DFT results

In9AlGa2Se12 [P31m, no. 157] / B3LYP (remark: doubtful: it includes the strain energy of another functional's geometry) / energy of mixing from In3GaSe4 and In3AlSe4 in the P3m1 structure: -2.056 meV/atom